Calculated properties

| crystal | symmetry | case | method | formation energy of a vacancy of the most electronegative species [eV] | change in net magnetic moment per vacancy [μ_B] |
|---|---|---|---|---|---|
| chalcopyrite silver gallium selenide | I-42d, No. 122 | neutral selenium vacancy | r2SCAN | 2.54 | 0.00 |